{"compound": "Be4Si2BPN8", "space_group": "P1", "method": "r2SCAN meta-GGA", "theoretical density [g/cm³]": 3.27, "energy above the lowest-energy combination of other phases [meV per atom]": 53, "cohesive energy [eV/atom]": 5.78}